Computed values

- H_i in amorphous InGaZnO4 generated with a cooling rate of 3 K/ps, charge state +1, hydroxyl group, bonds O–Ga 2.03 Å, O–In 2.26 Å, O–Zn 2.38 Å, nearest H···O contact 2.64 Å: r²SCAN (remark: a learned potential made the glass; this method's wavenumbers just missed their lab check) harmonic vibrational frequency of the O-H stretch 3714 cm^-1, r(O–H) 0.968 Å, net Bader charge of H 0.57 e